Calculated properties

When CIrMgNi2 [P4/mmm] is calculated with HSE06, the computed band gap is 0.0 eV.
We ran HSE06 on InNO2Zn2 [Cmc21] and found that its computed band gap is 1.7 eV.
We ran HSE06 on Li2ScGaTe4 [I-4] and found that its computed band gap is 2.2 eV.
We ran LDA on BIn3P4 [Pmm2] and found that its computed band gap is 0.3 eV.
We ran optB86b-vdW on BrCd3I2P [Pm] (+1.5% strain along the [010] axis, no transverse cell relaxation) and found that its computed band gap is 1.3 eV.
We ran HISS on GeSi7W4 [Pmm2] and found that its computed band gap is 0.0 eV.
We ran HSEsol on CoZr5 [P4/mmm] and found that its computed band gap is 0.0 eV.
When Nb3TaMo4 [P4/mmm] is calculated with r2SCAN+rVV10, the computed band gap is 0.0 eV.